First-principles data

gas-phase oxidative addition Ru(tmm)(CO)2 + CH3CH2I → Ru(C2H5)(tmm)I(CO)2, tmm: trimethylenemethane | transition-state theory with Eckart tunneling on ωB97M-V//ωB97X-D3(BJ) (remark: this method missed its lab check on rates; may be far slower at low pressure; backside and radical paths weren't searched) | log10 of the per-collision reaction probability at 100 °C in the high-pressure limit: -14.7 | log10 of the per-collision reaction probability at 200 °C in the high-pressure limit: -12.9 | log10 of the per-collision reaction probability at 300 °C in the high-pressure limit: -11.7 | log10 of the per-collision reaction probability at 400 °C in the high-pressure limit: -10.8
clean tungsten (110) surface, reaction Mo(C6H6)2 → C12H11Mo* + H* (by C-H scission) at a full inhibitor layer of bis(dimethylamino)dimethylsilane (bound by SiMe2(NMe2)2 → SiC4H12N* + C2H6N*; 1.3 per nm²), 1.48 nm² cell, gas at 10 Pa | transition-state theory on rev-vdW-DF2//r²SCAN+rVV10 (remark: not checked against measurements; a structure isn't fully relaxed; the inhibitors move aside, over an unknown barrier; with estimated vibrations) | log10 of the reactive uptake coefficient at 250 °C: -8.5
native oxide of molybdenum, modeled as amorphous MoO3 with 4.1 OH per nm², reaction O-H* + Mo(NtBu)2(NMe2)2 → O-Mo(NtBu)2(NMe2)* + HNMe2 (Mo(NtBu)2(NMe2)2 = bis(tert-butylimido)bis(dimethylamido)molybdenum), 1.46 nm² cell, gas at 10 Pa | transition-state theory on optB88-vdW//r²SCAN+rVV10 (remark: r2SCAN+rVV10 missed its lab check on sticking probabilities; an upper limit; no saddle was found; one patch of a glass that a learned potential made) | log10 of the reactive uptake coefficient at 250 °C: 0.0
the gas-phase reaction Hf(CH3O)(MeCp)2(CH3) + Si(NH2)4 → Hf(CH3O)(MeCp)2(NH2) + Si(CH3)(NH2)3, second reactant: a molecular model of an amino group; surface modeled: silicon nitride | transition-state theory with Eckart tunneling on ωB97M-V//ωB97X-D3(BJ) (remark: not checked against measurements; another of the model's groups binds in the highest saddle, which may lie too low; part of the path wasn't followed, so the barrier may be higher) | log10 of the per-collision reaction probability at 100 °C in the high-pressure limit: -21.6 | log10 of the per-collision reaction probability at 200 °C in the high-pressure limit: -18.7 | log10 of the per-collision reaction probability at 300 °C in the high-pressure limit: -16.7 | log10 of the per-collision reaction probability at 400 °C in the high-pressure limit: -15.4
clean molybdenum (110) surface, reaction MoCl5 → MoCl4* + Cl* at a full inhibitor layer of diethyl disulfide (bound by Et2S2 → 2 C2H5S*; 2.6 per nm²), 1.54 nm² cell, gas at 10 Pa | transition-state theory on optB88-vdW//r²SCAN+rVV10 (remark: not checked against measurements; an upper limit; the inhibitors move aside, over an unknown barrier; with estimated vibrations) | log10 of the reactive uptake coefficient at 400 °C: 0.0
gas-phase reaction WF6 + Si(OCH3)(OSiH3)3 → W(CH3O)F5 + SiF(OSiH3)3, second reactant: a molecular model of a methoxy group; surface modeled: silica | transition-state theory with Eckart tunneling on ωB97M-V//ωB97X-D3(BJ) (remark: not checked against measurements; part of the path wasn't followed, so the barrier may be higher) | log10 of the per-collision reaction probability at 100 °C in the high-pressure limit: -14.5 | log10 of the per-collision reaction probability at 200 °C in the high-pressure limit: -13.0 | log10 of the per-collision reaction probability at 300 °C in the high-pressure limit: -12.0 | log10 of the per-collision reaction probability at 400 °C in the high-pressure limit: -11.3
the gas-phase protolysis TaCl5 + (CH3)2NNH2 → Ta(CH3N(CH3)NH)Cl4 + HCl | transition-state theory with Eckart tunneling on ωB97M-V//ωB97X-D3(BJ) (remark: this method missed its lab check on rates) | log10 of the per-collision reaction probability at 100 °C in the high-pressure limit: -5.4 | log10 of the per-collision reaction probability at 200 °C in the high-pressure limit: -5.5 | log10 of the per-collision reaction probability at 300 °C in the high-pressure limit: -5.5 | log10 of the per-collision reaction probability at 400 °C in the high-pressure limit: -5.5
the gas-phase reaction MoCl5 + Si(OH)(NH2)3 → Mo(OSi(NH2)3)Cl4 + HCl, second reactant: a molecular model of a silanol on nitride; surface modeled: silicon nitride | transition-state theory with Eckart tunneling on ωB97M-V//ωB97X-D3(BJ) (remark: not checked against measurements; overstated, as the saddle lies below the reactants) | log10 of the per-collision reaction probability at 100 °C in the high-pressure limit: -4.6 | log10 of the per-collision reaction probability at 200 °C in the high-pressure limit: -5.0 | log10 of the per-collision reaction probability at 300 °C in the high-pressure limit: -5.2 | log10 of the per-collision reaction probability at 400 °C in the high-pressure limit: -5.4
abstraction SiF4(g) + H(g) → SiF3(g) + HF(g) | transition-state theory with Eckart tunneling on ωB97M-V//ωB97X-D3(BJ) | log10 of the per-collision reaction probability at 100 °C in the high-pressure limit: -26.7 | log10 of the per-collision reaction probability at 200 °C in the high-pressure limit: -21.3 | log10 of the per-collision reaction probability at 300 °C in the high-pressure limit: -17.8 | log10 of the per-collision reaction probability at 400 °C in the high-pressure limit: -15.3
clean ruthenium (0001) surface, reaction HfCp(NMe2)3 → C11H22HfN3* + H* (by C-H scission; HfCp(NMe2)3 = (cyclopentadienyl)tris(dimethylamido)hafnium) at a full inhibitor layer of CF3COOH (bound by CF3COOH → C2O2F3* + ½ H2; 6.3 per nm²), less one molecule per cell,, 1.57 nm² cell, gas at 10 Pa | transition-state theory on rev-vdW-DF2//r²SCAN+rVV10 (remark: not checked against measurements; with estimated vibrations) | log10 of the reactive uptake coefficient at 250 °C: -20.5
H/O/TiN(111) with a full O layer on the next-layer N sites and an H:O ratio of 1:3, H sitting on O, reaction O-H* + AlMe2(OiPr) → O-AlMe(OiPr)* + CH4 (AlMe2(OiPr) = isopropoxodimethylaluminium), 0.93 nm² cell, gas at 10 Pa | transition-state theory on rev-vdW-DF2//r²SCAN+rVV10 (remark: this method missed its lab check on sticking probabilities) | log10 of the reactive uptake coefficient at 250 °C: 0.0
ligand exchange between Ga(CH3)3 and SiH3N(CH3)2 to give Ga(N(CH3)2)(CH3)2 and SiH3CH3 in the gas phase | transition-state theory with Eckart tunneling on ωB97M-V//ωB97X-D3(BJ) (remark: not checked against measurements) | log10 of the per-collision reaction probability at 100 °C in the high-pressure limit: -14.7 | log10 of the per-collision reaction probability at 200 °C in the high-pressure limit: -13.0 | log10 of the per-collision reaction probability at 300 °C in the high-pressure limit: -11.9 | log10 of the per-collision reaction probability at 400 °C in the high-pressure limit: -11.1
the gas-phase protolysis RhCp(CO)2 + HCOOH → Rh(HCOO)(CO)2 + CpH | transition-state theory with Eckart tunneling on ωB97M-V//ωB97X-D3(BJ) (remark: this method missed its lab check on rates; part of the path wasn't followed, so the barrier may be higher) | log10 of the per-collision reaction probability at 100 °C in the high-pressure limit: -18.9 | log10 of the per-collision reaction probability at 200 °C in the high-pressure limit: -16.3 | log10 of the per-collision reaction probability at 300 °C in the high-pressure limit: -14.5 | log10 of the per-collision reaction probability at 400 °C in the high-pressure limit: -13.2
gas-phase reaction Hf(CH3O)(MeCp)2(CH3) + SiH3NHSiH3 → Hf(N(SiH3)2)(CH3O)(MeCp)(CH3) + MeCpH, second reactant: a molecular model of an imide bridge; surface modeled: silicon nitride; MeCpH: 1-methylcyclopentadiene | transition-state theory with Eckart tunneling on ωB97M-V//ωB97X-D3(BJ) (remark: not checked against measurements) | log10 of the per-collision reaction probability at 100 °C in the high-pressure limit: -23.1 | log10 of the per-collision reaction probability at 200 °C in the high-pressure limit: -19.8 | log10 of the per-collision reaction probability at 300 °C in the high-pressure limit: -17.6 | log10 of the per-collision reaction probability at 400 °C in the high-pressure limit: -16.0
the gas-phase addition WOF4 + SiH2Cl2 → W(SiH2ClO)ClF4 | transition-state theory with Eckart tunneling on ωB97M-V//ωB97X-D3(BJ) (remark: not checked against measurements; may be far slower at low pressure) | log10 of the per-collision reaction probability at 100 °C in the high-pressure limit: -16.6 | log10 of the per-collision reaction probability at 200 °C in the high-pressure limit: -14.3 | log10 of the per-collision reaction probability at 300 °C in the high-pressure limit: -12.7 | log10 of the per-collision reaction probability at 400 °C in the high-pressure limit: -11.6
gas-phase reaction Mo(cyclo[CH2CHCHCHCHCHCH])(CO)2 + SiF(OH)(OSiH3)2 → MoH(cyclo[CH2CHCHCHCHCHCH])(OSiF(OSiH3)2)(CO)2, second reactant: a molecular model of a silanol beside a fluoride; surface modeled: silica | transition-state theory with Eckart tunneling on ωB97M-V//ωB97X-D3(BJ) (remark: not checked against measurements; overstated, as the saddle lies below the reactants) | log10 of the per-collision reaction probability at 100 °C in the high-pressure limit: -6.8 | log10 of the per-collision reaction probability at 200 °C in the high-pressure limit: -7.1 | log10 of the per-collision reaction probability at 300 °C in the high-pressure limit: -7.2 | log10 of the per-collision reaction probability at 400 °C in the high-pressure limit: -7.3
native copper oxide modeled as Cu2O(100) with 5.6 bridging OH nm⁻², reaction Mo(C6H6)2 → Mo(C6H6)* + C6H6, 1.43 nm² cell, gas at 10 Pa | transition-state theory on optB88-vdW//r²SCAN+rVV10 (remark: r2SCAN+rVV10 missed its lab check on sticking probabilities; a higher saddle may lie on the way; a lower path may exist; a structure isn't fully relaxed; an unconfirmed saddle; its electronic state is in doubt; with estimated vibrations) | log10 of the reactive uptake coefficient at 250 °C: -9.8
the gas-phase addition WO2Cl2 + HCHO → W(HCOO)(OH)Cl2 | transition-state theory with Eckart tunneling on ωB97M-V//ωB97X-D3(BJ) (remark: not checked against measurements; needs a change of spin, so may be far slower; may be far slower at low pressure; a path in another spin may be far faster; strong spin-orbit coupling is left out) | log10 of the singlet-channel reaction efficiency k/k_coll at 100 °C in the high-pressure limit: -34.6 | log10 of the singlet-channel reaction efficiency k/k_coll at 200 °C in the high-pressure limit: -29.1 | log10 of the singlet-channel reaction efficiency k/k_coll at 300 °C in the high-pressure limit: -25.2 | log10 of the singlet-channel reaction efficiency k/k_coll at 400 °C in the high-pressure limit: -22.4
the gas-phase ligand exchange Rh(cod)Cp + Al(CH3)3 → Rh(CH3)(cod) + Al(CH3)2Cp, cod: 1,5-cyclooctadiene | transition-state theory with Eckart tunneling on ωB97M-V//ωB97X-D3(BJ) (remark: not checked against measurements) | log10 of the per-collision reaction probability at 100 °C in the high-pressure limit: -20.6 | log10 of the per-collision reaction probability at 200 °C in the high-pressure limit: -16.0 | log10 of the per-collision reaction probability at 300 °C in the high-pressure limit: -13.4 | log10 of the per-collision reaction probability at 400 °C in the high-pressure limit: -12.2
gas-phase oxidative addition of H2O to Co(CO)3 to form CoH(OH)(CO)3 | transition-state theory with Eckart tunneling on ωB97M-V//ωB97X-D3(BJ) (remark: this method missed its lab check on rates; may be far slower at low pressure) | log10 of the per-collision reaction probability at 100 °C in the high-pressure limit: -17.2 | log10 of the per-collision reaction probability at 200 °C in the high-pressure limit: -14.3 | log10 of the per-collision reaction probability at 300 °C in the high-pressure limit: -12.4 | log10 of the per-collision reaction probability at 400 °C in the high-pressure limit: -11.0
non-crystalline Al2O3 with 7.2 surface OH groups per square nanometer, reaction [C2H3O2]* + Mo(C6H6)2 → [C2H3O2]Mo(C6H6)* + C6H6 at a full inhibitor layer of acetic acid (bound by AcOH + OH* → C2H3O2* + H2O; 5.4 per nm²), 1.11 nm² cell, gas at 10 Pa | transition-state theory on HSE06-D3(BJ)//r²SCAN+rVV10 (remark: not checked against measurements; a structure isn't fully relaxed; from a constrained structure, not a true saddle; one patch of a glass that a learned potential made; the reference layer relaxed to a lower form; the slab has a lower form; with estimated vibrations) | log10 of the reactive uptake coefficient at 250 °C: -15.7
protonolysis reaction GaF3(g) + HCOOH(g) → Ga(HCOO)F2(g) + HF(g) | transition-state theory with Eckart tunneling on ωB97M-V//ωB97X-D3(BJ) (remark: this method missed its lab check on rates; in ωB97M-V at 300 °C it's limited by collisions, so only an upper bound; overstated, as the saddle lies below the reactants) | log10 of the per-collision reaction probability at 100 °C in the high-pressure limit: 0.0 | log10 of the per-collision reaction probability at 200 °C in the high-pressure limit: 0.0 | log10 of the per-collision reaction probability at 300 °C in the high-pressure limit: -0.1 | log10 of the per-collision reaction probability at 400 °C in the high-pressure limit: -0.3
the gas-phase reaction MoOCl4 + SiH3OH → Mo(OSiH3)(OH)Cl4, second reactant: a molecular model of a lone silanol, in its smallest model; surface modeled: silica | transition-state theory with Eckart tunneling on ωB97M-V//ωB97X-D3(BJ) (ωB97X-V for some structures) (remark: not checked against measurements) | log10 of the per-collision reaction probability at 100 °C in the high-pressure limit: -19.8 | log10 of the per-collision reaction probability at 200 °C in the high-pressure limit: -16.8 | log10 of the per-collision reaction probability at 300 °C in the high-pressure limit: -14.8 | log10 of the per-collision reaction probability at 400 °C in the high-pressure limit: -13.4
the gas-phase protolysis HfI4 + HCl → HfClI3 + HI | transition-state theory with Eckart tunneling on ωB97M-V//ωB97X-D3(BJ) (remark: this method missed its lab check on rates) | log10 of the per-collision reaction probability at 100 °C in the high-pressure limit: -7.4 | log10 of the per-collision reaction probability at 200 °C in the high-pressure limit: -6.5 | log10 of the per-collision reaction probability at 300 °C in the high-pressure limit: -5.9 | log10 of the per-collision reaction probability at 400 °C in the high-pressure limit: -5.4
gas-phase reaction HfCpCl3 + C6H5OH → Hf(OC6H5)CpCl2 + HCl, second reactant: a molecular model of a phenolic hydroxyl; surface modeled: an oxidised carbon mask, or a resist | transition-state theory with Eckart tunneling on ωB97M-V//ωB97X-D3(BJ) (remark: not checked against measurements) | log10 of the per-collision reaction probability at 100 °C in the high-pressure limit: -9.8 | log10 of the per-collision reaction probability at 200 °C in the high-pressure limit: -9.2 | log10 of the per-collision reaction probability at 300 °C in the high-pressure limit: -8.9 | log10 of the per-collision reaction probability at 400 °C in the high-pressure limit: -8.6
homogeneous gas reaction in which TaCl5 and SiH(CH3)3 swap ligands to yield TaHCl4 and SiCl(CH3)3 | transition-state theory with Eckart tunneling on ωB97M-V//ωB97X-D3(BJ) (remark: not checked against measurements) | log10 of the per-collision reaction probability at 100 °C in the high-pressure limit: -11.9 | log10 of the per-collision reaction probability at 200 °C in the high-pressure limit: -10.5 | log10 of the per-collision reaction probability at 300 °C in the high-pressure limit: -9.6 | log10 of the per-collision reaction probability at 400 °C in the high-pressure limit: -9.0
gas-phase reaction MoOCl4 + HOSiH2OSiH2OH → MoO(OSiH2OSiH2OH)Cl3 + HCl, path: proton relay through the neighboring OH; second reactant: a molecular model of a pair of neighbouring silanols; surface modeled: silica | transition-state theory with Eckart tunneling on ωB97M-V//ωB97X-D3(BJ) (remark: not checked against measurements; the direct proton transfer may be lower) | log10 of the per-collision reaction probability at 100 °C in the high-pressure limit: -7.9 | log10 of the per-collision reaction probability at 200 °C in the high-pressure limit: -7.9 | log10 of the per-collision reaction probability at 300 °C in the high-pressure limit: -7.8 | log10 of the per-collision reaction probability at 400 °C in the high-pressure limit: -7.7
gas-phase reaction SiCl3(CH2CH2CH3) + cyclo[OSiH2OSiH2] → SiCl2(CH2CH2CH3)(OSiH2OSiH2Cl), second reactant: a molecular model of a siloxane ring of two Si; surface modeled: silica | transition-state theory with Eckart tunneling on ωB97M-V//ωB97X-D3(BJ) (remark: not checked against measurements) | log10 of the per-collision reaction probability at 100 °C in the high-pressure limit: -10.3 | log10 of the per-collision reaction probability at 200 °C in the high-pressure limit: -9.4 | log10 of the per-collision reaction probability at 300 °C in the high-pressure limit: -8.8 | log10 of the per-collision reaction probability at 400 °C in the high-pressure limit: -8.4
gas-phase reaction Ti(N(CH3)2)4 + Si(NH2)4 → Ti(NHSi(NH2)3)(N(CH3)2)3 + HN(CH3)2, second reactant: a molecular model of an amino group; surface modeled: silicon nitride | transition-state theory with Eckart tunneling on ωB97M-V//ωB97X-D3(BJ) (remark: not checked against measurements; another of the model's groups binds in the highest saddle, which may lie too low) | log10 of the per-collision reaction probability at 100 °C in the high-pressure limit: -12.7 | log10 of the per-collision reaction probability at 200 °C in the high-pressure limit: -11.7 | log10 of the per-collision reaction probability at 300 °C in the high-pressure limit: -10.9 | log10 of the per-collision reaction probability at 400 °C in the high-pressure limit: -10.4
gas-phase oxidative addition Ru(Me-amd)2(CO) + NH3 → RuH(Me-amd)2(NH2)(CO), Me-amd: N,N'-dimethylacetamidinate | transition-state theory with Eckart tunneling on ωB97M-V//ωB97X-D3(BJ) (remark: this method missed its lab check on rates; may be far slower at low pressure) | log10 of the per-collision reaction probability at 100 °C in the high-pressure limit: -18.6 | log10 of the per-collision reaction probability at 200 °C in the high-pressure limit: -15.8 | log10 of the per-collision reaction probability at 300 °C in the high-pressure limit: -13.8 | log10 of the per-collision reaction probability at 400 °C in the high-pressure limit: -12.4
amorphous SiO2 with a methylated surface, used as a model of SiOCH, having 2.8 Si-CH3 and 1.4 OH per square nanometer, reaction O-H* + Hf(NEtMe)4 → O-Hf(NEtMe)3* + HNEtMe (Hf(NEtMe)4 = tetrakis(ethylmethylamido)hafnium), 1.45 nm² cell, gas at 10 Pa | transition-state theory on ωB97M-V//r²SCAN+rVV10 (remark: r2SCAN+rVV10 missed its lab check on sticking probabilities; an upper limit; no saddle was found; one patch of a glass that a learned potential made; the slab may have a lower form) | log10 of the reactive uptake coefficient at 250 °C: 0.0
gas-phase reaction Si(CH3)3(OCH3) + Si(NH2)4 → Si(CH3)3(NHSi(NH2)3) + CH3OH, second reactant: a molecular model of an amino group; surface modeled: silicon nitride | transition-state theory with Eckart tunneling on ωB97M-V//ωB97X-D3(BJ) (remark: not checked against measurements) | log10 of the per-collision reaction probability at 100 °C in the high-pressure limit: -25.3 | log10 of the per-collision reaction probability at 200 °C in the high-pressure limit: -21.3 | log10 of the per-collision reaction probability at 300 °C in the high-pressure limit: -18.7 | log10 of the per-collision reaction probability at 400 °C in the high-pressure limit: -16.9